Crystal	Space group	System	Method	Remark	Result
two-atom system of uncharged La and Bi in free space	-	pair energy minus the sum of the isolated-atom energies, lowest state found	scalar-relativistic CCSD(T)	not checked against measurements	interaction potential at an internuclear distance of 1 Å 401.0 eV; interaction potential at an internuclear distance of 1.1 Å 264.6 eV
Al2O3	R-3c, #167	corundum prototype, [2-1-10] tensile test, uniaxial stress state	r2SCAN	past the first instability in r2SCAN	min. Al-O distance at max. stress (neighbors defined at zero strain) 1.82 angstrom; d_max(Al–O) at peak stress over pairs that are neighbors at zero strain 2.26 angstrom
α-quartz SiO2(0001) with a geminal silanol density of 9.7 nm⁻², after 6.3 nm⁻² of surface OH was swapped for Cl	-	reaction OH(surface) + 1/2 Cl2(g) → Cl(surface) + 1/2 O2(g) + 1/2 H2(g), surface unit cell of 1.44 nm²	r2SCAN+rVV10	not checked against measurements	average reaction energy from zero to this coverage 2.00 eV
low-density amorphous InGaZnO4 (5.24 g/cm³)	-	O atom (bonded to 1 In, 1 Ga and 1 Zn; 3.65 Å from the defect) at an O vacancy (charge 0; the missing O was bonded to 2 In and 2 Zn; nearest metals In at 2.1 Å, In at 2.1 Å, Zn at 2.5 Å, Zn at 2.6 Å and Ga at 3.7 Å)	r2SCAN	such values missed their lab check; a learned potential made the glass; includes a lasting rearrangement of the glass	¹⁷O quadrupole coupling C_Q (eQV_zz/h) 4.96 MHz; quadrupole asymmetry parameter η 0.78
NiSi	Pnma, #62	free-standing (001) slab, 0.84 nm thick,, 12-atomic-layer slab, both surfaces Si-terminated, unrelaxed spacing of 0.59 Å to the subsurface Ni layer, ordered F adlayer (5.9 atoms/nm²) on the top surface, T = 300 K, transport along [010]	r2SCAN	not checked against measurements	ballistic conductance normalised to width 5.79 G₀/nm; G_ballistic/A 0.537 ×10¹⁵ S/m²; area-normalized ballistic conductance relative to bulk 0.948; σ/σ_bulk (same constant τ) 0.768
reaction CH3CH(C)NCHCNC(CH2)CH2* + O* → CH3CH(C)NCHCNC(CH)CH2* + OH* on the Ni(111) surface	-	-	optB88-vdW//rev-vdW-DF2	not checked against measurements	reaction energy with each species adsorbed separately 0.80 eV
the gas-phase dissociative electron attachment e⁻ + BOCl → BO⁻ + Cl	-	-	B2GP-PLYP-D3(BJ)//ωB97X-D3(BJ)	not checked against measurements	thermochemical threshold Eth(0 K) 2.65 eV
(2×2)-O/Ru(0001) with 1/4 ML of O at hcp sites	-	reaction MoO2Cl2 → MoO2Cl* + Cl* (dissociative adsorption), surface cell area 1.01 nm²	r2SCAN+rVV10	-	q_Bader of the reacting Ru atom at the TS 0.07 e; q_Bader of the reacting O atom at the TS -1.04 e; q_Bader of the reacting Mo atom at the TS 2.28 e; q_Bader of the reacting Cl atom at the TS -0.50 e
monoclinic HfO2	P2_1/c, #14	interstitial Mo, charge -1, spin 1/2, about C1 symmetry, nucleus: O with 3 Hf at 2.12 to 2.17 Å and 1 Mo at 2.14 Å, 2.14 Å from the atom with the most spin	DD-PBE0 on HSE06 geometries	-	isotropic ¹⁷O HFCC -0.76 MHz; anisotropic ¹⁷O hyperfine coupling constant b (A∥ = a + 2b) -5.07 MHz; ¹⁷O nuclear quadrupole coupling e²Qq/h 2.24 MHz; Voronoi atomic spin population ρ 0.041 electrons
CsCl-type NiAl Σ3 (112)[1-10] symmetric tilt boundary with Mn replacing Ni	-	solute coverage of 4.98 nm⁻²	r2SCAN + Landauer transport	this method missed its lab check on pure metals' clean boundaries; what a magnetic solute adds depends strongly on the functional; may not be converged	additional specific resistance due to the solute 0.344 fΩ m²; area-specific resistance 0.635 fΩ m²; R̄ 40.0 %; Landauer conductance per unit area 0.6295 ×10¹⁵ S/m²
unsupported 6-cation-layer HfO2 (-111) slab cleaved from the monoclinic P21/c phase	-	adsorbate-free, 1 Ba substituted for Hf and 1 O removed per 44 Å² cell, Ba at the film center	PBEsol on r2SCAN+rVV10 geometries	not checked against measurements	solution energy (taking up rock-salt BaO and giving off monoclinic HfO2) 1.946 eV per Ba; doping-induced change in vacuum-level offset (absolute value) 0.32 eV
gaseous MoEtCl4⁺	-	triplet, rearranged, cation of: tetrachloro(ethyl)molybdenum	ωB97X-D3(BJ)	-	Mo Hirshfeld charge 0.69 e; minimum Hirshfeld atomic charge q(Cl) -0.06 e; most positive Hirshfeld charge on a single Cl atom 0.15 e; Hirshfeld spin population on the Mo atom 1.54; lowest Hirshfeld spin population on a single Cl atom 0.06; highest Hirshfeld spin population among the chlorine atoms 0.13